olivine-type Mn2SiS4 | r²SCAN with spin–orbit coupling | magnetic anisotropy constant K 0.028 MJ/m³ | E_MCA 0.012 meV per magnetic atom
Ti-Ta-Fe compound TiTa3Fe4 (No. 123) | r²SCAN with spin–orbit coupling | magnetic anisotropy constant K 0.27 MJ/m³ | E_MCA 0.048 meV per magnetic atom | anisotropy field Ba 2.2 T | dimensionless magnetic hardness (κ) 1.88 | theoretical limit of the magnetic energy product (BH)_max 19 kJ/m³
titanium chromium indium carbide Ti3CrIn2C2 (No. 156) | r²SCAN with spin–orbit coupling | magnetic anisotropy constant K 0.080 MJ/m³ | E_MCA 0.059 meV per magnetic atom
MnGeTe4 (No. 10) | r²SCAN with spin–orbit coupling | magnetic anisotropy constant K 0.93 MJ/m³ | E_MCA 0.95 meV per magnetic atom | anisotropy field Ba 11 T | dimensionless magnetic hardness (κ) 5.29 | theoretical limit of the magnetic energy product (BH)_max 8 kJ/m³
Cr-Rh-Ir compound CrRhIr6 (No. 123) | r²SCAN with spin–orbit coupling | magnetic anisotropy constant K 0.96 MJ/m³ | E_MCA 0.67 meV per magnetic atom
iron vanadate (FeVO4) (No. 30) | r²SCAN with spin–orbit coupling | magnetic anisotropy constant K 0.16 MJ/m³ | E_MCA 0.061 meV per magnetic atom
Mn2Ni2GeSi (Pmc21) | r²SCAN with spin–orbit coupling | magnetic anisotropy constant K 0.052 MJ/m³ | E_MCA 0.012 meV per magnetic atom
Fe-Ni-Pd compound FeNi2Pd8 (No. 12) | r²SCAN with spin–orbit coupling | magnetic anisotropy constant K 0.35 MJ/m³ | E_MCA 0.11 meV per magnetic atom | anisotropy field Ba 1.5 T | dimensionless magnetic hardness (κ) 1.12 | theoretical limit of the magnetic energy product (BH)_max 70 kJ/m³